Computed values

| Crystal | System | Method | Remark | Molecular E_ads, negative for exothermic adsorption [eV] |
|---|---|---|---|---|
| amorphous SiO2 surface with an OH density of 4.1 nm⁻² | MoCl5 adsorbed on a full inhibitor layer of CF3COOH (bound by CF3COOH + OH* → C2O2F3* + H2O; 3.4 per nm²), 1.45 nm² cell | optB88-vdW//r2SCAN+rVV10 | not checked against measurements; one patch of a glass that a learned potential made; the slab has a lower form | -0.75 |